| Formula | Theory | Remark | Barrier to pass through the sheet from its deepest site [eV] |
|---|---|---|---|
| one Sc atom on a free-standing octahedral (1T) TiS<sub>2</sub> monolayer missing one S atom from the upper face and a nearest S atom from the lower face | r²SCAN+rVV10 | not checked against measurements; the empty opening is metastable; assumes that the spin changes freely; at its deepest site the atom has taken the place of one Ti, which it pushed off | 1.27 |
| one Sb atom on free-standing pristine monolayer 1T-ZrS2 | HSE06+rVV10 on r²SCAN+rVV10 geometries | not checked against measurements | 2.85 |
| one Ta atom on free-standing monolayer 1H-MoSe2 with a vacancy of one Mo and three of its Se neighbours (cut from the upper face) | rev-vdW-DF2 on r²SCAN+rVV10 geometries | not checked against measurements; leaving the opening costs more | 1.21 |
| one V atom on free-standing monolayer 1H-WSe2 with O in place of one Se of the upper face | HSE06+rVV10 on r²SCAN+rVV10 geometries | not checked against measurements; the path crosses beside the opening; assumes that the spin changes freely; a lower state that displaces an atom of the sheet isn't counted | 2.39 |